Simulation summary

Compound	System	Theory	Remark	Result
Ca–Tc pair (neutral atoms, isolated)	lowest-energy electronic solution found, classical scattering integral over the repulsive part of the pair potential, energy as ECM	scalar-relativistic LDA	not checked against measurements	MTCS at 100 eV 3.78 Å²; MTCS at 300 eV 2.39 Å²; MTCS at 1000 eV 1.30 Å²; MTCS at 3000 eV 0.644 Å²
surface reaction Zn(C2H5)(ads) + MoOF4(ads) → Zn(C2H5)F(ads) + MoOF3(ads) on Mo(110)	-	harmonic transition-state theory on r²SCAN+rVV10//rev-vdW-DF2	the same calculation in rev-vdW-DF2 missed its lab check on barriers; only an estimate, as no saddle converged	log10 of the forward rate constant in s⁻¹ at 200 °C, per site at unit coverages 1.7; log10 of the forward rate constant in s⁻¹ at 300 °C, per site at unit coverages 3.8; log10 of the forward rate constant in s⁻¹ at 400 °C, per site at unit coverages 5.2; log10 of the reverse reaction rate per site in s⁻¹ at unit coverages and 300 °C 2.6
breakup of surface-bound CH3CC into an adsorbed CH2CC fragment and one hydrogen adatom on the scandium/silicon-terminated (010) face of ScSi (c the shortest axis, b the longest)	-	r²SCAN+rVV10//rev-vdW-DF2	not checked against measurements	ΔEr (each adsorbed species calculated separately) -0.21 eV
Zr–Sn pair (neutral atoms, isolated)	spin-polarized (unrestricted), lowest state found	scalar-relativistic LDA	unlike r2SCAN's	net number of unpaired electrons at 0.35 Å 2; net number of unpaired electrons at 0.45 Å 2; net number of unpaired electrons at 2.2 Å 0.00; net number of unpaired electrons at 2.4 Å 0.00
gas-phase dissociation Mo(O)Et⁻ → MoEt⁻ + O	-	ωB97M-V//ωB97X-D3(BJ)	not checked against measurements; a ground state's spin is unsure	dissociation energy at 0 K 6.49 eV
an adatom of Cr on free-standing monolayer h-BN	-	r²SCAN+rVV10	not checked against measurements	binding energy of the free neutral atom to the sheet (positive if bound) 0.26 eV
amorphous InGaZnO4 generated with a cooling rate of 270 K/ps	Zn atom (bonded to 4 O; 3.34 Å from the defect) at interstitial H (charge -1; as H on metal; nearest metals Zn at 1.6 Å, Ga at 2.4 Å, Ga at 2.6 Å, Zn at 3.3 Å and Zn at 3.4 Å)	LAK on r²SCAN geometries	such values missed their lab check; a learned potential made the glass; usually not the lowest form at this charge; includes a lasting rearrangement of the glass	electric quadrupole interaction constant C_Q(⁶⁷Zn) 29.4 MHz
gas-phase reaction Y(dmp)3 → Y(dmp)2 + dmp	dmp: 3-dimethylaminopropyl	ωB97M(2)//PBE0-D3(BJ)	not checked against measurements; the functionals disagree widely	DH_298 (bond dissociation enthalpy) 345.1 kJ/mol
Si-O hydrolysis of Si(NH2)3-OSiH3 (SiON cluster model) by H2O(l)	extra explicit H2O: 3, medium: pure water, mechanism: associative	r²SCAN-D4/SMD//B3LYP-D4	this method missed its lab check	G_rel (TS4, Si-O formation, 25 °C, zero at separated reactants) 37.3 kJ/mol; Gibbs free energy of the fourth intermediate (adduct) relative to the separated reactants at 25 °C -23.9 kJ/mol; ΔG(TS5, Si-O breaking) at 25 °C relative to separated reactants 21.3 kJ/mol; Gibbs free energy of the product complex relative to the separated reactants at 25 °C -34.6 kJ/mol
gaseous In(vinyl)3	name: trivinylindium	ωB97M-V//ωB97X-D3(BJ)	not checked against measurements	vertical ionization potential 9.27 eV; first adiabatic ionization energy 8.27 eV; VEA 0.04 eV; EA_ad 0.52 eV; vertical detachment energy of the anion 1.25 eV
rutile TiO2 with 4 O replaced by F and 1 titanium vacancy in a supercell of 16 formula units	stress-free P1 structure, lowest-energy arrangement identified	HSE06 on r²SCAN+rVV10 geometries	not checked against measurements	theoretical electronic band gap 3.57 eV
Hf(OMe)4 adsorbed on bare monoclinic WO3(001)	intact molecule, surface coverage 0.92 nm^-2	r²SCAN+rVV10	partly dissociated, with a bond stretched by over 18%	slab deformation energy 1.99 eV; E_def(adsorbate) 2.82 eV; interaction energy of the deformed adsorbate and surface -7.47 eV; ΔEc,nl on adsorption (nonlocal dispersion term) -1.02 eV